First-principles data

crystal; space group; system; theory; remark; result
beta-gallium sesquioxide; C2/m, monoclinic; complex of a Zr substitutional on Ga and a Ca substitutional on Ga (Zr_Ga–Ca_Ga), q = 0, 6-fold coordinated Ga site, host Ga–O bond lengths 1.94–2.07 Å; r²SCAN; such values missed their lab check; "O 1s binding energy shift relative to defect-free bulk in the initial-state approximation (single atom 1.4 Å from the defect centre) -0.14 eV; O 1s binding energy shift relative to defect-free bulk in the initial-state approximation (single atom 1.6 Å from the defect centre) -0.25 eV; initial-state O 1s BE shift vs. pristine bulk (one atom at 2.6 Å from the defect center, lower-valued of 2 distinct environments there) -0.83 eV; initial-state O 1s core-level shift (CLS, binding-energy scale) from pristine bulk for one atom in the shell 2.6 Å from the defect center, higher in value of the shell's 2 site classes 0.29 eV; initial-state O 1s BE shift vs. pristine bulk (one atom at 2.7 Å from the defect center, lower-valued of 2 distinct environments there) -0.53 eV; initial-state O 1s core-level shift (CLS, binding-energy scale) from pristine bulk for one atom in the shell 2.7 Å from the defect center, higher in value of the shell's 2 site classes -0.01 eV"
HfZrO4; Pc; F on O's site next to Sc on Hf's site, polar orthorhombic phase, Hf and Zr in alternate (001) planes, charge 0, on the O site with 2 Hf at 2.04 to 2.13 Å and 1 Zr at 2.17 Å; r²SCAN; such values missed their lab check; "ΔE_B(O 1s) relative to the perfect crystal (initial state, mean of 2 atoms 3.1 Å from the defect centre) 0.03 eV; O 1s binding energy shift relative to defect-free bulk in the initial-state approximation (single atom 3.2 Å from the defect centre) -0.05 eV; O 1s binding energy shift relative to defect-free bulk in the initial-state approximation (single atom 3.4 Å from the defect centre) 0.07 eV; initial-state O 1s BE shift vs. pristine bulk (one atom at 3.5 Å from the defect center, lower-valued of 2 distinct environments there) 0.02 eV; initial-state O 1s core-level shift (CLS, binding-energy scale) from pristine bulk for one atom in the shell 3.5 Å from the defect center, higher in value of the shell's 2 site classes 0.11 eV; ΔE_B(O 1s) relative to the perfect crystal (initial state, mean of 2 atoms 4.9 Å from the defect centre) 0.16 eV"
baddeleyite-type hafnium(IV) oxide; -; complex of an Y substitutional on Hf and a W substitutional on Hf (Y_Hf–W_Hf), charge state +1; r²SCAN; such values missed their lab check; "initial-state O 1s BE shift vs. pristine bulk (one atom at 3.1 Å from the defect center, lower-valued of 2 distinct environments there) 0.05 eV; initial-state O 1s core-level shift (CLS, binding-energy scale) from pristine bulk for one atom in the shell 3.1 Å from the defect center, higher in value of the shell's 2 site classes 0.63 eV; O 1s binding energy shift relative to defect-free bulk in the initial-state approximation (single atom 3.3 Å from the defect centre) 0.86 eV; O 1s binding energy shift relative to defect-free bulk in the initial-state approximation (single atom 3.5 Å from the defect centre) -0.07 eV; O 1s binding energy shift relative to defect-free bulk in the initial-state approximation (single atom 3.7 Å from the defect centre) 0.72 eV; O 1s binding energy shift relative to defect-free bulk in the initial-state approximation (single atom 3.9 Å from the defect centre) -0.08 eV"
monoclinic zirconium(IV) oxide; -; complex of a Sr substitutional on Zr and a Si substitutional on Zr (Sr_Zr–Si_Zr), charge state -2; r²SCAN; such values missed their lab check; "O 1s binding energy shift relative to defect-free bulk in the initial-state approximation (single atom 0.5 Å from the defect centre) -0.48 eV; O 1s binding energy shift relative to defect-free bulk in the initial-state approximation (single atom 2.7 Å from the defect centre) 0.26 eV; initial-state O 1s BE shift vs. pristine bulk (one atom at 2.8 Å from the defect center, lower-valued of 2 distinct environments there) -0.79 eV; initial-state O 1s core-level shift (CLS, binding-energy scale) from pristine bulk for one atom in the shell 2.8 Å from the defect center, higher in value of the shell's 2 site classes -0.41 eV; initial-state O 1s BE shift vs. pristine bulk (one atom at 2.9 Å from the defect center, lower-valued of 2 distinct environments there) -0.93 eV; initial-state O 1s core-level shift (CLS, binding-energy scale) from pristine bulk for one atom in the shell 2.9 Å from the defect center, higher in value of the shell's 2 site classes 0.19 eV"